## amorphous InGaZnO4 of low density (5.53 g/cm³), In atom (bonded to 4 O; to 5 O without the defect; 2.50 Å from the defect) at an O vacancy (charge +2; the missing O was bonded to 2 In and 1 Ga; nearest metals In at 2.1 Å, In at 2.5 Å, Ga at 2.6 Å, Ga at 3.2 Å and Zn at 3.6 Å)
r2SCAN meta-GGA results
remark: such values missed their lab check, which had only other elements; a learned potential made the glass; includes a lasting rearrangement of the glass
quadrupole coupling C_Q of ¹¹⁵In: 311 MHz
field-gradient asymmetry η: 0.47